Computed values

When AuSbTe [P212121] is calculated with r2SCAN+rVV10, the formation energy is -0.1 eV atom⁻¹.
We ran r²SCAN on CoFeB [Fmmm] and found that its G is 148 GPa and its elastic modulus (E) is 375 GPa.
We ran r2SCAN, for the best-conducting or the mean polarisation on Nb2HfS9 [P2_1/m] (wavelength: 633, thickness: 10) (remark: above a zero of ε1 at 2.08 eV that is too damped to count) and found that its ħω_p of the lowest plasmon (most conductive polarisation or polarisation average) is 20.54 eV.
We ran r²SCAN on W11ReAlSi23Bi4 [I4/mmm] and found that its formation energy is -0.3 eV atom⁻¹.
As measured, SnS2 (2H, P-3m1) has a band gap of 2.2 eV (indirect). When SnS2 [R-3m] is calculated with HSE06+D3, the calculated energy gap is 1.8 eV.
When Ba2Cu3O5 [Cmmm] is calculated with r2SCAN+U, the calculated density is 6.04 g/cm^3 and the energy relative to the most stable decomposition products is 31 meV per atom.
We ran r²SCAN on ZnSi2O5 [Cccm] (remark: without LO-TO splitting) and found that its highest phonon wavenumber at q = 0 (without LO–TO splitting) is 1201 1/cm.
When ScGe2 [Cmcm] is calculated with r²SCAN, the formation energy is -0.6 eV atom⁻¹.